* amorphous HfO2 surface with OH at an areal density of 6.7 nm⁻², C atom (bonded to 2 H and 2 F) of intact adsorbed CH2F2, surface coverage 0.84 nm⁻²: PBEsol ΔSCF on r²SCAN+rVV10 geometries (remark: its lab check passed, but had no case like this; one small patch, and a learned potential made the glass; less sure, as electrons probably drifted into a level that the hole pulls down) core-level C 1s binding energy (from the vacuum level of the adsorbate-free surface, calibrated to one measured line) 294.63 eV
* α-cristobalite SiO2(101) with 4.9 single silanols per nm², band of the symmetric C-H stretch of CH3 bonded to Si (3 modes per cell) at the reacting site before the step O-SiMe3* + SiH2Cl2 → O-SiH2Cl* + SiMe3Cl (earlier: SiMe3(NMe2) binds at O-H and loses NMe2 as HNMe2), 1.6 nm² cell: r²SCAN+rVV10 (remark: such values missed their lab check in r2SCAN+rVV10) harmonic wavenumber (intensity-weighted mean) 3008 cm-1, anharmonic wavenumber (Morse estimate) 2882 cm-1, harmonic wavenumber with D in place of H 2162 cm-1